{"compound": "Mo3ReS8", "space_group": "Pmm2", "system": "Br substituting for S (site 1 of 4), 3.12% Br", "method": "PBE+D3(BJ)", "DOS within ~0.4 eV of EF [states/eV per atom]": 0.308}
{"compound": "Co3NiSi8", "space_group": "Pm-3m", "method": "SCAN", "DOS within ~0.4 eV of EF [states/eV per atom]": 0.238}
{"compound": "V2H (divanadium hydride)", "space_group": "I41/amd", "method": "DFT-PBEsol", "DOS within ~0.4 eV of EF [states/eV per atom]": 0.677}
{"compound": "Si2GeSn", "space_group": "P3m1", "system": "Mg at the Sn position (Mg_Sn), 25% Mg doping", "method": "LAK", "DOS within ~0.4 eV of EF [states/eV per atom]": 0.154}